First-principles data

Within HSE06 hybrid DFT, PRbZn [No. 187] is found to have a bulk modulus B0 of 38 GPa. Within GGA-PBEsol, Li2CaMgCl6 [R3] is found to have a single-crystal elastic constant C33 of 55.27 GPa, a single-crystal elastic constant C44 of 17.80 GPa, a Hill-averaged Poisson ratio of 0.293, a polycrystalline longitudinal elastic wave velocity vl of 4.874 km/s, an isotropic aggregate VS of 2.638 km/s and a θD^el of 317.4 K.